Simulation summary

Calculations on K4GeSe4 in Pnma, #62 (temperature: 300) with Boltzmann equation in PET-MAD, on a structure that the potential relaxed and DFT didn't yield a mean relative phonon linewidth at 300 K (BTE, machine-learning potential) of 10.2 %.

With Boltzmann equation in PET-MAD, on a structure that the potential relaxed and DFT didn't, we obtain for Li3LaOI4 in P4/nmm, #129 (temperature: 300) a mean relative phonon linewidth at 300 K (BTE, machine-learning potential) of 16.2 %.

Calculations on SmSI in Pmmn, #59 (temperature: 300) with Boltzmann equation in PET-OMat, on a structure that the potential relaxed and DFT didn't yield a mean relative phonon linewidth at 300 K (BTE, machine-learning potential) of 9.6 %.